{"compound": "bixbyite In2O3", "space_group": "Ia-3", "system": "S on O's site, charge +1, spin 1/2, about C1 symmetry, nucleus: In with 6 O at 2.11 to 2.33 Å, 4.58 Å from the atom with the most spin", "method": "HSE06 hybrid DFT", "remark": "this charge is never the stable one", "indium-115 quadrupole coupling constant eQV_zz/h [MHz]": 129, "η_EFG": 0.86, "Voronoi atomic spin population ρ [electrons]": 0.003, "s contribution to the site's PAW-sphere spin magnetisation [electrons]": -0.004, "integrated d spin density inside the atomic PAW sphere [electrons]": 0.006}
{"compound": "InGaZnO4", "space_group": "No. 10", "system": "W_In–V_Zn center, Ga and Zn ordered in rows, charge +2, spin 1/2, on the In site with 6 O at a mean 2.19 Å, about C1 symmetry, nucleus: In with 6 O at 2.13 to 2.29 Å, 3.27 Å from the atom with the most spin", "method": "PBEsol on HSE06 geometries", "remark": "not fully relaxed", "indium-115 quadrupole coupling constant eQV_zz/h [MHz]": 194, "Voronoi atomic spin population ρ [electrons]": -0.001}